Computed values

Compound & System & Functional & Remark & Et − Ev (0/-2), 4H-SiC [eV] \\
\hline
a C dangling bond (backed by three Si) with added F near the interface of SiO2 on the polar faces of 4H-SiC (model 3) & 0.9 Å into the 4H-SiC from interface 2, the C face, (000-1), of 4H-SiC against SiO2 & TASK & one site in one model; a lower structure may be missing; a nearby site is lower; a lower state of another sort isn't counted; includes a wider rearrangement of the stack; the same calculation in HSE06 missed its lab check & 2.45 \\